Computed values

InAlAsP (P3m1), Sn-on-As substitution, sublattice concentration 1/9; HSE06 (remark: doubtful); M_tot per cell: 1 μB
In5GaAs5Sb (P3m1), neutral In vacancy (site 1 of 5), 48-atom cell; PBE+D3(BJ) (remark: doubtful: the moment doesn't fit the electron count, so bands are partly filled on this k-mesh); M_tot per cell: 0.739 μB; largest local spin magnetic moment μ_spin: 0.052 μB
YNi5 (P6/mmm), Sr substituting for Y, 1 in 6; GGA-PBEsol (remark: doubtful); M_tot per cell: 8.263 μB
BiSbS3, Pb-on-Bi substitution in a sheet, sublattice concentration 1/4; LAK (remark: doubtful); M_tot per cell: 0.986 μB
Mg6CdFeO8 (magnesium cadmium iron oxide) (P4/mmm), neutral vacant O site (next to 6 Mg), 32-atom supercell; GGA-PBE; M_tot per cell: 7.998 μB; largest local spin magnetic moment μ_spin: 3.528 μB
ordered In1.5Ga0.5O3 (R3), neutral F at an interstitial site, 40-atom supercell; GGA-PBEsol; M_tot per cell: 1 μB; largest local spin magnetic moment μ_spin: 0.133 μB
WMoO6 (P4mm), neutral Mo vacancy, 32-atom cell; optB88-vdW (remark: doubtful); M_tot per cell: 4.002 μB
BiSbSeTe2, Zn-on-Sb substitution in a sheet, doped with 14.3% zinc; GGA-PBE (remark: doubtful: the moment doesn't fit the electron count, so bands are partly filled on this k-mesh); M_tot per cell: 0.701 μB; largest local spin magnetic moment μ_spin: 0.033 μB
Ga3AlO6 (R3), Hg substituting for Ga (site 1 of 3), 1 in 12; r²SCAN; M_tot per cell: 1 μB; largest local spin magnetic moment μ_spin: 0.180 μB
MgAl2O4 (magnesium aluminum oxide) (R3m), N-on-O substitution (site 2 of 4), sublattice concentration 1/16; GGA-PBE; M_tot per cell: 0.999 μB; largest local spin magnetic moment μ_spin: 0.485 μB
GeS, P-on-S substitution in a sheet, sublattice concentration 1/16; LDA (remark: doubtful); M_tot per cell: 0.489 μB; largest local spin magnetic moment μ_spin: 0.106 μB
ilmenite-type MgSnO3 (R-3), In-on-Sn substitution, sublattice concentration 1/8; PW91; M_tot per cell: 0.998 μB; largest local spin magnetic moment μ_spin: 0.095 μB